DFT results

- Si2C (I-4m2), (100) surface, 4.9 Å film: HSE06 density of states N(E) averaged over approximately EF ± 0.2 eV 0.147 states/eV per atom
- HfFe2Ge (Fm-3m), (110) surface, 4.2 Å film: LDA+SOC (remark: doubtful) workfunction 4.2 eV
- AgInMg2Se4 (Cm): PBEsol formation energy -0.8 eV atom⁻¹
- (0 1 0)-oriented BaClN3 surface (P21/m), d_slab = 4.4 Å: HISS electron affinity (EA) 1.5 eV